Computed values

Task: estimate the RPBE result for interstitial C next to a vacancy of Ti in TiSi in Pnma (in a hole beside the vacant site) (remark: not checked against measurements).
Answer: formation energy relative to that of another arrangement of the same pair -0.24 eV, relative formation energy of C (most stable site = 0) under extreme Ti-rich conditions, at which a native defect forms at no energy cost 4.71 eV, relative formation energy of C (most stable site = 0) under extreme Si-rich conditions, at which a native defect forms at no energy cost 0.00 eV and relative formation energy of C (most stable site = 0) at chemical potentials midway between the two limits 1.51 eV